First-principles data

- the reaction CH2CHCCH2* → CH2CHCCH* + H* on Mo(110): harmonic transition-state theory on rev-vdW-DF2 (remark: this method missed its lab check on barriers) lg(k_fwd/s⁻¹) at 200 °C 11.3, lg(k_fwd/s⁻¹) at 300 °C 11.6, lg(k_fwd/s⁻¹) at 400 °C 11.9, base-10 logarithm of the per-site reverse rate constant in s⁻¹ at 300 °C and unit coverages 4.4
- reaction Ru(CH2CHCH2)2(cod)* + O* → Ru(CH2CHCH2)(CH2CHCH)(cod)* + OH* on Ru(0001), cod: 1,5-cyclooctadiene: harmonic transition-state theory on rev-vdW-DF2 (remark: this method missed its lab check on barriers; a lower path, on which other bonds change too, may exist) log10 of the forward rate constant in site⁻¹ s⁻¹ at 200 °C and unit coverages 1.6, log10 of the forward rate constant in site⁻¹ s⁻¹ at 300 °C and unit coverages 3.7, log10 of the forward rate constant in site⁻¹ s⁻¹ at 400 °C and unit coverages 5.1, base-10 logarithm of the per-site reverse rate constant in s⁻¹ at 300 °C and unit coverages -14.5